{"formula": "polar orthorhombic (Pca2_1) ZrO2, La on 3.12% of cation sites, Y on 3.12% of cation sites, compensating O vacancies on 1.56% of O sites", "case": "no applied stress, one quasirandom Zr30LaYO63 supercell, single-domain homogeneous reversal, Pbcm-mediated, O crossing from one side of the cation planes to the other", "xc": "DFT (PBEsol)", "remark": "the same calculation in r2SCAN+rVV10 missed its lab check; real films switch at far lower fields", "intrinsic coercive field from the path's steepest slope (forward) [MV/cm]": 14.8, "intrinsic coercive field from the path's steepest slope (backward) [MV/cm]": 15.1}
{"formula": "polar orthorhombic (Pca21) ZrO2 with Yb on 6.25% of the cation sites and compensating vacancies on 1.56% of the O sites", "case": "stress-free, one quasi-random Zr30Yb2O63 cell, uniform polarization reversal through the tetragonal structure", "xc": "DFT (r2SCAN)", "remark": "the same calculation in r2SCAN+rVV10 missed its lab check; real films switch at far lower fields", "intrinsic coercive field from the path's steepest slope (forward) [MV/cm]": 7.6, "intrinsic coercive field from the path's steepest slope (backward) [MV/cm]": 6.3}
{"formula": "Ba-substituted polar orthorhombic HfO2 with Ba on 3.12% of cation sites and 1.56% of the O sites vacant to compensate it", "case": "(001) film with εxx = εyy = +1% in the film plane, one Hf31BaO63 SQS supercell, homogeneous reversal, former spacer layers carrying the polarization afterwards and former polar layers acting as spacers", "xc": "r2SCAN+rVV10", "remark": "this method missed its lab check; real films switch at far lower fields", "intrinsic coercive field from the path's steepest slope (forward) [MV/cm]": 16.6, "intrinsic coercive field from the path's steepest slope (backward) [MV/cm]": 9.9}
{"formula": "polar orthorhombic HfO2 (space group Pca2₁)", "case": "(001) film, -3% biaxial strain, homogeneous switching via the tetragonal phase", "xc": "DFT-LDA", "remark": "the same calculation in r2SCAN+rVV10 missed its lab check; real films switch at far lower fields", "intrinsic coercive field from the path's steepest slope (forward) [MV/cm]": 20.8, "intrinsic coercive field from the path's steepest slope (backward) [MV/cm]": 20.6}
{"formula": "polar orthorhombic (Pca21) ZrO2 with Ti on 6.25% of the cation sites", "case": "(111) film at +1% biaxial strain, one quasi-random Zr30Ti2O64 cell, uniform polarization reversal with oxygen crossing the cation planes, through Pbcm", "xc": "r2SCAN+rVV10", "remark": "this method missed its lab check; real films switch at far lower fields", "intrinsic coercive field from the path's steepest slope (forward) [MV/cm]": 12.8, "intrinsic coercive field from the path's steepest slope (backward) [MV/cm]": 13.5}
{"formula": "Pca21-phase HfO2 with tin on 3.12% of its cation sites and charge-uncompensated vacancies on 3.12% of its O sites", "case": "zero stress, single Hf31SnO62 SQS, homogeneous polarization switching via the tetragonal phase", "xc": "DFT-LDA", "remark": "the same calculation in r2SCAN+rVV10 missed its lab check; real films switch at far lower fields", "intrinsic coercive field from the path's steepest slope (forward) [MV/cm]": 14.4, "intrinsic coercive field from the path's steepest slope (backward) [MV/cm]": 14.2}
{"formula": "Sr-substituted polar orthorhombic HfO2 with Sr on 3.12% of cation sites and 1.56% of the O sites vacant to compensate it", "case": "uniform switching through the tetragonal structure, (111) film, ε_biax = -2%, one quasirandom Hf31SrO63 cell", "xc": "DFT (PBEsol)", "remark": "the same calculation in r2SCAN+rVV10 missed its lab check; the tetragonal structure is distorted; real films switch at far lower fields", "intrinsic coercive field from the path's steepest slope (forward) [MV/cm]": 19.2, "intrinsic coercive field from the path's steepest slope (backward) [MV/cm]": 9.6}
{"formula": "wurtzite Al0.75Sc0.25N with Y on 8.33% of the cation sites", "case": "stress-free, one quasi-random Al32Sc12Y4N48 cell, uniform polarization reversal through the layered hexagonal structure", "xc": "DFT (r2SCAN)", "remark": "the same calculation in r2SCAN+rVV10 missed its lab check; real films switch at far lower fields", "intrinsic coercive field from the path's steepest slope (forward) [MV/cm]": 17.8, "intrinsic coercive field from the path's steepest slope (backward) [MV/cm]": 16.4}
{"formula": "Al/Ta co-substituted Pca2₁ ZrO2 (Al on 3.12% of cation sites, Ta on 3.12% of cation sites)", "case": "no applied stress, one quasirandom Zr30AlTaO64 supercell, single-domain homogeneous reversal, Pbcm-mediated, O crossing from one side of the cation planes to the other", "xc": "DFT (PBEsol)", "remark": "the same calculation in r2SCAN+rVV10 missed its lab check; real films switch at far lower fields", "intrinsic coercive field from the path's steepest slope (forward) [MV/cm]": 13.0, "intrinsic coercive field from the path's steepest slope (backward) [MV/cm]": 13.1}
{"formula": "ZrO2 in the polar orthorhombic Pca2_1 structure with Al replacing 6.25% of the cations and O vacancies on 1.56% (compensating) and 1.56% (uncompensated) of the O sites", "case": "zero external stress, one special quasi-random Zr30Al2O62 cell, domain-wall-free switching with interchange of the spacer and polar layers", "xc": "r2SCAN+rVV10", "remark": "this method missed its lab check; real films switch at far lower fields", "intrinsic coercive field from the path's steepest slope (forward) [MV/cm]": 6.5, "intrinsic coercive field from the path's steepest slope (backward) [MV/cm]": 1.7}
{"formula": "polar orthorhombic (Pca21) ZrO2 with Ga on 3.12% of the cation sites and Nb on 3.12% of the cation sites", "case": "stress-free, one quasi-random Zr30GaNbO64 cell, uniform polarization reversal with the polar and spacer layers swapping roles", "xc": "DFT (r2SCAN)", "remark": "the same calculation in r2SCAN+rVV10 missed its lab check; another path to the same state is lower; real films switch at far lower fields", "intrinsic coercive field from the path's steepest slope (forward) [MV/cm]": 10.2, "intrinsic coercive field from the path's steepest slope (backward) [MV/cm]": 10.2}
{"formula": "Pca2₁ HfO2 with 25% Ti on the cation sites", "case": "zero stress, single Hf24Ti8O64 SQS, homogeneous polarization switching via the tetragonal phase", "xc": "r2SCAN+rVV10", "remark": "this method missed its lab check; the tetragonal structure is no minimum here, so the path may pass by others; real films switch at far lower fields", "intrinsic coercive field from the path's steepest slope (forward) [MV/cm]": 20.0, "intrinsic coercive field from the path's steepest slope (backward) [MV/cm]": 15.9}